3C-SiC (space group F-43m) | SevenNet-l3i5+D3(BJ) (machine-learned potential) | energy relative to the R3m structure -1.39 meV/atom